hybrid DFT (HSE06) run on wurtzite GaN alloyed with Be and Ti at 8.33% and 8.33% of the cation sites, respectively, zero stress, one Ga40Be4Ti4N48 special quasirandom structure (SQS), single-domain (remark: not checked against measurements) finished: elastic constant C11 = 350 GPa, elastic constant C12 = 133 GPa, elastic constant C13 = 104 GPa, elastic constant C33 = 367 GPa, elastic constant C44 = 95 GPa